Calculated properties

With DFT (r2SCAN), we obtain for InTlSe2 (#194) an ε_inf of 10.63, a minimum optical vibrational frequency of 32 cm-1, a wavenumber of the highest vibrational mode at the Brillouin zone center with TO–LO splitting of 204 cm-1, a maximum principal refractive index n_max of 3.56 and an average In BEC of 4.26 e.
Calculations on NbON (C2/m) with DFT (r2SCAN) yield an ε_inf of 7.99, a frequency of the lowest-lying optic mode at the zone centre of 72 cm-1, a wavenumber of the highest vibrational mode at the Brillouin zone center with TO–LO splitting of 1025 cm-1, a lowest IR-active phonon frequency of 103 cm-1 and a zero-frequency birefringence of 2.02.
With hybrid DFT (HSE06), we obtain for BiKRb2F6 (#225) an ε_inf of 2.06, a frequency of the lowest-lying optic mode at the zone centre of -92 cm-1 and a wavenumber of the highest vibrational mode at the Brillouin zone center with TO–LO splitting of 474 cm-1.
Calculations on AlLi2KF6 (#44) with DFT (r2SCAN) yield an ε_inf of 1.85.
With DFT (r2SCAN), we obtain for NaAgY2S4 (P2/m) an ε_inf of 5.72, a minimum optical vibrational frequency of 20 cm-1, a wavenumber of the highest vibrational mode at the Brillouin zone center with TO–LO splitting of 322 cm-1 and a vibrational frequency of Ag with all other atoms fixed of 37 cm-1.
Calculations on TlI-type AgCl (Cmcm) with DFT (r2SCAN) yield an ε_inf of 4.86, a frequency of the lowest-lying optic mode at the zone centre of 26 cm-1, a wavenumber of the highest vibrational mode at the Brillouin zone center with TO–LO splitting of 197 cm-1 and an average frequency of the IR-active modes of 48 cm-1. When AgCl (Fm-3m) is measured, the electronic permittivity is 3.97 (low temperature).
Calculations on BaICl (#62) with DFT (r2SCAN) yield an ε_inf of 3.71.
With DFT (r2SCAN), we obtain for HfCdF6 (#225) an ε_inf of 2.01, a frequency of the lowest-lying optic mode at the zone centre of -43 cm-1 and a wavenumber of the highest vibrational mode at the Brillouin zone center with TO–LO splitting of 667 cm-1.
Calculations on SnZnSe2 (#160) with DFT (r2SCAN) yield an ε_inf of 9.01.
With DFT (r2SCAN), we obtain for ScSeI (Pmmn) an ε_inf of 6.05.
With hybrid DFT (HSE06), we obtain for TaCsO2F2 (#123) an ε_inf of 3.19, a frequency of the lowest-lying optic mode at the zone centre of -99 cm-1 and a wavenumber of the highest vibrational mode at the Brillouin zone center with TO–LO splitting of 801 cm-1.
Calculations on α-Li3BN2 with hybrid DFT (HSE06) yield an ε_inf of 3.58, a frequency of the lowest-lying optic mode at the zone centre of 98 cm-1 and a wavenumber of the highest vibrational mode at the Brillouin zone center with TO–LO splitting of 1814 cm-1.
Calculations on CaFe2O4-type Y2SrO4 with hybrid DFT (HSE06) yield an ε_inf of 3.67, a frequency of the lowest-lying optic mode at the zone centre of 68 cm-1, a wavenumber of the highest vibrational mode at the Brillouin zone center with TO–LO splitting of 634 cm-1 and an average frequency of the IR-active modes of 146 cm-1.
Calculations on TiZrO4 (#30) with DFT (r2SCAN) yield an ε_inf of 5.44, a frequency of the lowest-lying optic mode at the zone centre of 115 cm-1, a wavenumber of the highest vibrational mode at the Brillouin zone center with TO–LO splitting of 824 cm-1 and an average frequency of the IR-active modes of 177 cm-1.
With DFT (r2SCAN), we obtain for Al2CsS3Br (#5) an ε_inf of 3.16.
With DFT (r2SCAN), we obtain for Fe2P-type BaCl2 an ε_inf of 3.12.
Calculations on Hg2P2Se6 (#2) with DFT (r2SCAN) yield an ε_inf of 7.53.
With DFT (r2SCAN), we obtain for LuPbTlF6 (#216) an ε_inf of 2.54, a frequency of the lowest-lying optic mode at the zone centre of -83 cm-1 and a wavenumber of the highest vibrational mode at the Brillouin zone center with TO–LO splitting of 535 cm-1.
With DFT (r2SCAN), we obtain for ScLiSe2 (#156) an ε_inf of 6.22.
Calculations on PdTeO3 (#12) with DFT (r2SCAN) yield an ε_inf of 5.74.
Calculations on BaPTe3 (#14) with DFT (r2SCAN) yield an ε_inf of 8.36.
Calculations on BiF5 (#87) with DFT (r2SCAN) yield an ε_inf of 2.61.
With DFT (r2SCAN), we obtain for InLiTe2 (#23) an ε_inf of 7.37.
With DFT (r2SCAN), we obtain for TiCu4S4 (#121) an ε_inf of 9.27.
With DFT (r2SCAN), we obtain for Pb5Tl2F12 (#139) an ε_inf of 3.46.
Calculations on InAgS2 (#166) with DFT (r2SCAN) yield an ε_inf of 9.76.
With DFT (r2SCAN), we obtain for AuBiO2 (#12) an ε_inf of 6.90, a frequency of the lowest-lying optic mode at the zone centre of -29 cm-1 and a wavenumber of the highest vibrational mode at the Brillouin zone center with TO–LO splitting of 649 cm-1.
Calculations on LaFrO2 (#122) with DFT (r2SCAN) yield an ε_inf of 3.41, a minimum optical vibrational frequency of 48 cm-1 and a maximum vibrational wavenumber of 604 cm-1.
With hybrid DFT (HSE06), we obtain for Sr2BN5 (#12) an ε_inf of 2.99, a frequency of the lowest-lying optic mode at the zone centre of 86 cm-1 and a wavenumber of the highest vibrational mode at the Brillouin zone center with TO–LO splitting of 2241 cm-1.
Calculations on PtK2Cl4 (#123) with DFT (r2SCAN) yield an ε_inf of 2.66, a frequency of the lowest-lying optic mode at the zone centre of 81 cm-1 and a wavenumber of the highest vibrational mode at the Brillouin zone center with TO–LO splitting of 328 cm-1.
With DFT (r2SCAN), we obtain for mixed-valence perovskite AuCsBr3 an ε_inf of 12.11.
With DFT (r2SCAN), we obtain for Ba3B2N4 (#52) an ε_inf of 7.25, a frequency of the lowest-lying optic mode at the zone centre of -104 cm-1 and a wavenumber of the highest vibrational mode at the Brillouin zone center with TO–LO splitting of 960 cm-1.